Calculated properties

With DFT-LDA, we obtain for Ir2Nb5Zr (P-4m2) (remark: doubtful: it includes the strain energy of another functional's geometry) an energy of formation of -0.41 eV/atom.
Calculations on In2TiFCl4 (P4/mmm) with DFT (PBEsol) yield an energy of formation of -1.52 eV/atom.
With HSE06 hybrid DFT, we obtain for B2Ir2Y (Fddd) (remark: doubtful: it includes the strain energy of another functional's geometry) an energy of formation of -0.88 eV/atom.
Calculations on NScTi2 (R-3m) with N12 yield an energy of formation of -0.84 eV/atom.
With BLYP, we obtain for Co5Fe (Cmmm) (remark: doubtful: it includes the strain energy of another functional's geometry) an energy of formation of 0.02 eV/atom.
Calculations on Ge3Se5Sn2 (I4/mmm) with PET-OMat-S (machine-learned potential) yield an energy of formation of -0.28 eV/atom.
With r2SCAN+D3(BJ)-ATM, we obtain for silver indium telluride (AgInTe2) (I-42d) an energy of formation of -0.35 eV/atom. In experiments on it, the formation enthalpy is -123 kJ/mol.
Calculations on MoReSe4 (Cmmm) with DFT (PBEsol) yield an energy of formation of -0.09 eV/atom.
With r2SCAN meta-GGA, we obtain for YScGa2O6 (P-3) an energy of formation of -3.02 eV/atom.
With PET-OMAD-S+D3(BJ) (machine-learned potential), we obtain for GaKTe2 (I-42d) (remark: doubtful: it relaxed to a cell whose proportions differ from the given one's by over 8%) an energy of formation of -0.59 eV/atom.
With BEEF-vdW, we obtain for Y4HfN5 (I4/m) an energy of formation of -1.74 eV/atom.
With DFT (PBEsol), we obtain for Co6Ge4Pt (P3m1) an energy of formation of -0.13 eV/atom.
Calculations on Al3GaN7Sc3 (R3m) with MS0 (remark: doubtful: it includes the strain energy of another functional's geometry) yield an energy of formation of -1.39 eV/atom.
With vdW-DF3-opt1, we obtain for C3Zn2Zr5 (R-3m) (remark: doubtful: it includes the strain energy of another functional's geometry) an energy of formation of -0.68 eV/atom.
Calculations on V4CrRu (P4/mmm) with r2SCAN meta-GGA yield an energy of formation of -0.21 eV/atom.
With DFT (PBEsol), we obtain for diniobium nitride (Nb2N) (P4_2/mnm) an energy of formation of -0.96 eV/atom. In experiments on Nb2N (hexagonal, P63/mmc), the formation enthalpy is -248.7 kJ/mol.
With HSE06 hybrid DFT, we obtain for CdCsLiSe2 (Cm) an energy of formation of -1.17 eV/atom.
Calculations on Ag3C6K2Rb (C2/m) with DFT (PBEsol) yield an energy of formation of 0.43 eV/atom.
Calculations on Na2LaInSe4 (P2/m) with r2SCAN meta-GGA yield an energy of formation of -1.48 eV/atom.
Calculations on Bi4Sc5Te (I4/mmm) with r2SCAN meta-GGA yield an energy of formation of -0.95 eV/atom.
With rVV10, we obtain for C6H6N2OSe2 (P2_1) an energy of formation of -0.03 eV/atom.
With SG4, we obtain for Ag3Au2Y3 (P-62m) an energy of formation of -0.53 eV/atom.
With PET-OMat-S (machine-learned potential), we obtain for C4MoSi2Zr (P3m1) an energy of formation of 0.08 eV/atom.
Calculations on CuMnZr2 (Immm) with r2SCAN meta-GGA yield an energy of formation of -0.01 eV/atom.
With HSE06 hybrid DFT, we obtain for BiCu2O2Se2Y (Cmm2) (Cmm2-type ordering) an energy of formation of -1.46 eV/atom.
With HSE06 hybrid DFT, we obtain for Al4BaS8Sr (C222) an energy of formation of -1.63 eV/atom.
With PET-OMat-S (machine-learned potential), we obtain for Mn4TaTi3 (C2/m) an energy of formation of -0.30 eV/atom.
With r2SCAN-L, we obtain for GeTaV (I4/mmm) an energy of formation of -0.09 eV/atom.
With r2SCAN meta-GGA, we obtain for As2BiIn4Sb (P-4m2) an energy of formation of -0.24 eV/atom.
With r2SCAN meta-GGA, we obtain for CoNiPtSi3 (Pmm2) an energy of formation of -0.31 eV/atom.
With r2SCAN meta-GGA, we obtain for CdCeCu2 (P6_3/mmc) (remark: doubtful) an energy of formation of -0.14 eV/atom.
Calculations on Bi4Hf2Pd4Ti (Pm) with DFT (PBEsol) yield an energy of formation of -0.40 eV/atom.